## Ga4PAsSb2 (P1, no. 1), ordered, space group Cm, 54% unlike pairs
SevenNet-l3i5 (machine-learned potential) results
relative energy vs. the Cm ordering with 46% heteroatomic pairs: -10.17 meV per atom